Calculated properties

[r2SCAN+rVV10] Cd2Zn2SSe3 (Amm2), Hg substituting for Cd, 1 in 8: computed widest gap near the Fermi level = 1.190 eV, computed gap between filled and empty levels = 1.190 eV
[GGA-PBEsol] chalcopyrite AgInS2 (I-42d), Zr substituting for In, 25% Zr (remark: doubtful: the moment doesn't fit the electron count, so bands are partly filled on this k-mesh): computed widest gap near the Fermi level = 0.701 eV, computed gap between filled and empty levels = 0.000 eV; vs measured: undoped AgInS2 (chalcopyrite, I-42d): band gap 1.9 eV (298 K, low-temperature form)
[HISS] cubic Cs2RbAsF6 (No. 225), In atom occupying an As lattice site (In_As), 1-in-4 replacement: computed widest gap near the Fermi level = 5.883 eV, computed gap between filled and empty levels = 5.883 eV
[DD-RSH-CAM] monoclinic BaO6Br2 (No. 15), neutral missing Ba atom (v_Ba), 36 atoms per supercell: computed widest gap near the Fermi level = 4.583 eV, computed gap between filled and empty levels = 2.138 eV, net spin moment of the cell = 2 μB, largest spin moment on one atom = 0.582 μB
[CAM-B3LYP] KGeO6I (P312), neutral I interstitial, 54-atom cell: computed widest gap near the Fermi level = 3.022 eV, computed gap between filled and empty levels = 1.502 eV, net spin moment of the cell = 1 μB, largest spin moment on one atom = 0.080 μB
[HSE] monoclinic ZnIn6GeN8 (No. 6): computed widest gap near the Fermi level = 0.844 eV, computed gap between filled and empty levels = 0.844 eV
[HSE] cubic KYRuH6 (No. 216), neutral missing Y atom (v_Y), 72 atoms per supercell: computed widest gap near the Fermi level = 1.409 eV, computed gap between filled and empty levels = 1.026 eV, net spin moment of the cell = 3 μB, largest spin moment on one atom = 0.378 μB
[GGA-PBEsol] tetragonal RaAgSF (No. 129): computed widest gap near the Fermi level = 1.206 eV, computed gap between filled and empty levels = 1.206 eV